Simulation summary

In₄TeS₃ (P2₁) by vdW-DF-C09 (remark: doubtful: it includes the strain energy of another functional's geometry) → ΔEf -0.53 eV per atom
ZnGaF₅ (Immm), under uniaxial strain of -1.5% in the [100] direction by HSE06+BSE → binding energy Eb of the lowest-energy direct exciton 1.335 eV, refractive index n at 589 nm with electron-hole interaction 1.528
Ge₂Si₁₁C (Imm2), (100) in-plane biaxial strain of +2.4% by r²SCAN → electronic density of states near the Fermi level (within about 0.4 eV) 0.046 states/eV per atom, ΔE vs. the undeformed cell 14.72 meV per atom, ⟨σ∥⟩ (tension positive) 5.087 GPa
Ag3AlGa2S6 (P31c) by r²SCAN → ΔEf -0.61 eV per atom
Mg₂SiS₄ (P3̄m1), under uniaxial strain of +1% in the [112̄0] direction by SCAN+rVV10 → directionally averaged hole effective mass (harmonic mean) 2.048 m_0
Y₂Sc₂BiS₃ (Cmmm) by vdW-DF-cx → mean atomic volume 21.3 Å^3/atom
K2CuAgHf2S6 (Amm2) by r²SCAN → median optical transition energy 5.379 eV
PtCuAl (Imma) by GGA-PBEsol → electronic density of states near the Fermi level (within about 0.2 eV) 0.376 states/eV per atom
Cu₄Hg₂SiGeS₈ (Amm2) by r²SCAN → me* 0.13 m_0
Ba₂Sr₄N₃H₃ (C2/m) by r2SCAN+rVV10 → mean atomic volume 20.3 Å^3/atom
CoPt₂Cu₃ (Pmmm), (001) in-plane biaxial strain of +1.5% by GGA-PBEsol → ⟨σ∥⟩ (tension positive) 5.052 GPa
Hf₂GaN (R3̄m) by MACE-MPA-0 (machine-learned potential) → second-order elastic constant C44 58.35 GPa, Poisson's ratio (Voigt–Reuss–Hill average) 0.314, longitudinal wave velocity of the polycrystalline aggregate 4.353 km/s, speed of sound (shear waves, polycrystal) 2.265 km/s, θD from the mean sound velocity 303.0 K
calcite-type AlBO₃ (R3̄c) by GGA-PBEsol → median optical transition energy 13.20 eV
AuIn2 (Fm-3m), +1.8% shear strain between [001] and [110] by r²SCAN → average distance from each atom to its closest neighbor 2.837 Å, shortest In nearest-neighbour distance 2.837 Å, d_max from In to its first coordination shell 2.857 Å
CSe₂ (Pa3̄), at 2 gigapascals by SOGGA11-X → theoretical band gap 4.62 eV
LaAlBi₂ (P6/mmm) by MACE-MPA-0 (machine-learned potential) → second-order elastic constant C44 24.49 GPa, Poisson's ratio (Voigt–Reuss–Hill average) 0.294, longitudinal wave velocity of the polycrystalline aggregate 3.150 km/s, speed of sound (shear waves, polycrystal) 1.701 km/s, θD from the mean sound velocity 180.6 K